First-principles data

Q: What does rev-vdW-DF2 give for BHI adsorbed on Mo(110) (remark: some starts fell apart, so it may be short-lived)?
A: The shortest B–Mo bond length between adsorbate and surface is 2.14 angstrom, the shortest H–Mo bond length between adsorbate and surface is 2.00 angstrom, the shortest I–Mo bond length between adsorbate and surface is 2.91 angstrom, the B-H bond length of the adsorbed species is 1.27 angstrom and the B-I bond length of the adsorbed species is 2.25 angstrom.